DFT results

LaIrO4 (001) (P2_1/c), 3.7 Å film | MACE-MPA-0 (machine-learned potential) | E_surf 0.89 J m⁻²
LaCrS3 (010) (Pnma), 3.8 Å film | DFT (r2SCAN) | E_surf 0.62 J m⁻²
Zr4CoNi (100) (I422), 12.7 Å film | DFT (r2SCAN) | E_surf 1.98 J m⁻²
MnFe2Co (11-20) (P-6m2), 6.1 Å film | DFT (r2SCAN) (remark: doubtful) | E_surf 1.67 J m⁻²
LaNiCu2 (001) (P-1), 6.0 Å film | SG4 (remark: doubtful: it includes the strain energy of another functional's geometry) | E_surf 1.42 J m⁻²
L21 TiPd2In (110), 6.7 Å film | DFT-PBEsol | E_surf 1.50 J m⁻²
RuIr (110) (I4_1/amd), 8.1 Å film | DFT (LDA) (remark: doubtful: it includes the strain energy of another functional's geometry) | E_surf 3.81 J m⁻²
Fe2CoNi (110) (Pmmm), 4.0 Å film | vdW-DF2 (remark: doubtful: it includes the strain energy of another functional's geometry) | E_surf 1.66 J m⁻²
W4Mn (100) (I4/m), 10.3 Å film | HISS (remark: doubtful: it includes the strain energy of another functional's geometry) | E_surf 3.30 J m⁻²
KHfO3 (110) (C2/c), 7.7 Å film | DFT (r2SCAN) | E_surf 0.35 J m⁻²
Zr3Ru2Si4 (C2/m), (010) surface, 4.0 Å film | hybrid DFT (HSE06) (remark: doubtful: it includes the strain energy of another functional's geometry) | E_surf 2.15 J m⁻²
LaAu2ZnGa2 (10-10) (P-3m1), 11.4 Å film | BEEF-vdW (remark: doubtful: it includes the strain energy of another functional's geometry) | E_surf 0.92 J m⁻²